Crystal, Space group, System, Theory, Remark, Result
GaN, -, "As_N-B_Ga pair, charge +2, C1 symmetry, local vibrational mode: the 8th highest of 8, mostly of atoms other than the defect's B, in a phonon gap", r²SCAN, "its lab check passed, but had no case like this", ¹¹B→¹⁰B isotope shift of the harmonic frequency for the defect's B atom 0.9 cm⁻¹
adsorbate-free Pd(111), -, "C atom (in C3H9Si; bonded to 3 H and Si; one of 3 alike) of reacted SiHMe3 (split into C3H9Si (on Pd) and H (on Pd)), coverage 0.95 per nm²", RPBE ΔSCF on r2SCAN+rVV10 geometries, not checked against measurements; other products may be lower, "core-level C 1s binding-energy shift (relative to C bonded to 3 H and Si in gaseous SiHMe3, after adding the adsorbate-free surface's work function) -1.60 eV"
gaseous YH(NEtMe)2, -, name: bis(ethylmethylamido)hydridoyttrium, binary-encounter-Bethe (BEB) theory on G0W0 levels//ωB97X-D3(BJ), not checked against measurements, "kiz (Maxwellian, Te = 2 eV) 1.5e-15 m³/s; kiz (Maxwellian, Te = 3 eV) 9e-15 m³/s; kiz (Maxwellian, Te = 5 eV) 4.9e-14 m³/s; kiz (Maxwellian, Te = 10 eV) 2.2e-13 m³/s"
InGaZnO4, P2/m, "N on O's site next to N on O's site, Ga and Zn ordered in rows, charge +2, spin 1, on the O site with 2 Ga and 2 Zn at a mean 1.99 Å and the O site with 3 In and 1 Zn at a mean 2.12 Å, about C1 symmetry, nucleus: Zn with 3 O at 1.89 to 2.02 Å and 2 N at 2.01 to 2.19 Å, 2.01 Å from the atom with the most spin", r2SCAN on HSE06 geometries, the ground state is unsure, ⁶⁷Zn quadrupolar coupling constant CQ -28.9 MHz; local spin population from Voronoi analysis 0.042 electrons
tetragonal SrTiO3, I4/mcm, "Pt_Ti, charge +1, spin 1/2, about C1 symmetry, nucleus: Pt with 6 O at 1.93 to 1.99 Å, part of the defect and with the most spin", PBEsol on HSE06 geometries, some of the distortion may be the host's own, local spin population from Voronoi analysis 0.358 electrons
gas-phase dissociation S(OH)(OtBu)⁺ → S(OtBu) + OH⁺, -, -, ωB97M-V//ωB97X-D3(BJ), not checked against measurements, 0 K dissociation energy 8.15 eV
amorphous GaZnO_x (Ga/Zn = 1/1), -, hydroxyl's H at an O vacancy holding two H (charge +2), r²SCAN, "such values missed their lab check, which had only other elements; a learned potential made the glass; some sites include a lasting rearrangement of the glass", "arithmetic mean of the ²H C_Q magnitudes at 8 sites 0.269 MHz; unsigned quadrupolar coupling C_Q of the ²H nucleus, lowest value among 8 sites 0.242 MHz; highest absolute value of C_Q(²H) across 8 sites 0.300 MHz; standard deviation (1σ) of the magnitude of the ²H quadrupolar coupling constant C_Q over 8 sites 0.018 MHz; mean absolute value of C_Q(H-2) over the 3 sites where its O neighbour is bonded to 2 Ga 0.273 MHz; mean absolute value of C_Q(H-2) over the 3 sites where its O neighbour is bonded to 3 Zn 0.254 MHz"
F-terminated Si(110) (one F per surface Si atom), -, "etch step (*Si)SiF3 + H2O(g) → *SiH + SiF3(OH)(g) (H2O breaking the last Si-Si back bond; once the site has reacted with 2 F2), 1.25 nm² cell", rev-vdW-DF2//r2SCAN+rVV10, r2SCAN+rVV10 missed its lab check on barriers; may include the relief of strain in an etched pit, "backward activation energy Ea,b (adsorbed products as reference) 3.16 eV"
"F- and NH-bearing amorphous Si3N4, restructured, with 3.4 N/nm² swapped for 3 F apiece", -, "removal of one surface atom as SiF4(g), 1.16 nm² cell", HSE06//r2SCAN+rVV10, "not checked against measurements; a rebuilt layer, which a real surface needn't reach; an upper bound; one patch of a glass that a learned potential made", "ΔE_removal at the most favorable site found, with any ligands drawn from the surface 2.31 eV"
gas-phase silylation reaction YCl3 + Si2Cl6 → Y(SiCl3)Cl2 + SiCl4, -, -, transition-state theory with Eckart tunneling on r2SCAN-D4//ωB97X-D3(BJ), not checked against measurements, log10 of the bimolecular rate constant in cm³/(molecule·s) at 100 °C (high-pressure limit) -24.4; log10 of the bimolecular rate constant in cm³/(molecule·s) at 200 °C (high-pressure limit) -22.5; log10 of the bimolecular rate constant in cm³/(molecule·s) at 300 °C (high-pressure limit) -21.2; log10 of the bimolecular rate constant in cm³/(molecule·s) at 400 °C (high-pressure limit) -20.3
short-circuited Cr(001)/PbTiO3(001)/Cr(001) capacitor with a tetragonal P4mm film, -, "16 cation planes thick, ending in TiO2 below and PbO above, bcc Cr strained to fit the film, abrupt single-domain model, polarized toward the top interface", r2SCAN+rVV10, "not checked against measurements; carriers spilled into the film in r2SCAN+rVV10, so barriers and fields reflect a pinned band edge, not the interface", out-of-plane zero-field polarization of the structure at the film center 86.1 μC cm⁻²; electric displacement D at the film center 85.1 μC cm⁻²
"hydroxylated monoclinic HfO2(-111), with 2.3 terminal OH, 2.3 bridging OH and 2.3 H2O per nm²", -, "C atom (in C6H18N3Sn; bonded to 3 H and N; one of 6 alike) of the adsorbed product of the step O-H* + Sn(NMe2)4 → O-Sn(NMe2)3* + HNMe2, coverage 0.76 per nm²", HSE06 ΔSCF on r2SCAN+rVV10 geometries, not checked against measurements; the product may have lower forms, C 1s core-level shift (CLS) referenced to C with 3 H and one N as bonded neighbors in the isolated Sn(NMe2)4 molecule -1.10 eV
the reaction CH3CH(CH3)OH* → CH3C(CH3)OH* + H* on Ru(0001) precovered with 0.6 cymene per nm², -, "1.59 nm² cell, cymene: p-cymene", RPBE//rev-vdW-DF2, any barrier to entering the layer is left out, transition-state energy referenced to the vapor-phase reactant 1.29 eV
Ga-site-doped GaSb (F-43m) with 5.5×10²⁰ Si atoms per cm³ (3.12% of that sublattice), -, "periodic array of neutral dopants, at the undoped r2SCAN+rVV10 lattice, no spin-orbit coupling", TASK on r2SCAN geometries, not checked against measurements, number of free electrons per dopant atom 1
reaction [WO4]²⁻ + C4H6O5 ⇌ [WO2(C4H3O5)(OH)]²⁻ + H2O in aqueous solution, -, "ligand, in any protonation state: L-malate", ωB97M-V/SMD//B3LYP-D4 with 12 explicit outer waters, "not checked against measurements, and ωB97M-V/SMD's mean absolute error on binding constants is 2.5 log units", logarithm of the equilibrium constant (log_10 K) at 25 °C 7.5; standard Gibbs free energy of reaction at 25 °C -42.9 kJ mol⁻¹
"surface reaction SiH2I2* → SiH2I* + I* on CoSi (100), Co/Si-terminated, carrying 1.9 EtCp per nm² beforehand", -, 1.56 nm² cell, harmonic transition-state theory on r2SCAN+rVV10//rev-vdW-DF2, "the same calculation in rev-vdW-DF2 missed its lab check on clean surfaces' barriers; it may split as it lands; the barrier may be too low, as DFT didn't follow the whole path; the slab's lower magnetic state isn't used", log10 k_fwd (s⁻¹) at 200 °C 4.2; log10 k_fwd (s⁻¹) at 300 °C 5.7; log10 k_fwd (s⁻¹) at 400 °C 6.8